Computed values

Task: estimate the PBE+D3(BJ) result for a sheet of Sb2Te3 (R-3m) (1 layer).
Answer: calculated energy gap 0.75 eV
Measurements on bulk Sb2Te3 (tetradymite, R-3m) find a band gap of 0.3 eV (298 K).

Q: What does DFT (PBE) give for the (10-10) surface plane of Fe2Ni (P-3m1, #164) (3.5 Å thin film)?
A: The net magnetic moment μ is 2.22 Bohr magnetons per atom.

Q: What does HSE06@PBE give for a 2D slab of CdI2-type MgI2 (4 layers thick)?
A: The calculated energy gap is 4.56 eV.

Task: estimate the PET-OMat-S+D3(BJ) (machine-learned potential) result for the (11-20) surface plane of Al2GaP2As (P3m1, #156) (5.9 Å thin film).
Answer: surface energy σ 1.06 J/m2